DFT results

LDA run on PdAuCu₄Al₆ (space group I4/mmm) (remark: doubtful: it includes the strain energy of another functional's geometry) finished: ΔE_mix vs. P4/mmm PdCu₂Al₃ and P4/mmm AuCu₂Al₃ = 1.430 meV/atom